DFT results

r²SCAN gives tetragonal Ti2MnRh2CuGa2 (P-4m2) a density of states within about 0.4 eV of the Fermi level of 0.362 states/eV per atom.

SevenNet-0 (machine-learned potential) gives hexagonal InCuGa2O4(11-20) (P-6m2) (d_slab = 6.0 Å) (remark: doubtful: the cells may differ in a second way, such as a distortion that only some of them made, so their differences needn't come from the stated change) a surface energy of 0.59 J/m2.

r²SCAN predicts that a thin film exposing the (100) face of Nb8V2Mo (around 8 Å in thickness, indices relative to the ordered structure's axes) has a density of states within about 0.2 eV of the Fermi level of 1.293 states/eV per atom.

r²SCAN gives a Sn substitutional on Al (SnAl) in rhombohedral Ru2CoCu4Al (R3m) (1/4 substitution) a substitution energy of 1.20 eV.